Ni(CH₂CHCH₂)₂* → Ni(CH₂CHCH₂)* + CH₂CHCH₂* on CH₂CHCH₂-precovered (1.7 nm⁻²) Ni/Si-terminated NiSi(111), supercell area of 1.16 nm² by rev-vdW-DF2 (remark: this method missed its lab check on clean surfaces' barriers; the layer rearranges into a higher form than its reference, and a lower one may exist; it binds differently on the clean surface) => energy of the transition state less that on the clean surface, both relative to the gas 0.62 eV
(111) facet of CdF₂, reaction Cd* + 2 F* + HI(g) → Cd vacancy + CdFI(g) + HF(g) at a top Cd atom (originally bonded to 7 F), 1.50 nm² supercell by r2SCAN+rVV10 (remark: this method missed its lab check on which materials etch) => overall reaction energy per atom removed 3.50 eV
IrAl₃ intermetallic in P6₃/mmc, Na₃As structure, sheared on the (0001) plane in the [1̄21̄0] direction, all other stresses zero by r2SCAN => distance between the Ir-Al neighbours that the load stretches most (at 17.5% shear strain) 3.055 Å
fluorinated monoclinic HfO2(001), with 7.6 bridging F per nm², surface O atom (bonded to 2 Hf, and to B of the adsorbate; 0.2 Å below the adsorbate-free surface's top heavy atom) beside intact adsorbed BF3, coverage 0.95 per nm² by HSE06 ΔSCF on r2SCAN+rVV10 geometries (remark: its lab check passed, but had no case like this; one of several forms of this termination; the surface is metastable, as it has a lower form) => core-level O 1s binding energy (from the vacuum level of the adsorbate-free surface, calibrated to one measured line) 537.55 eV, core-level O 1s binding-energy shift (relative to the substrate's own line) 1.07 eV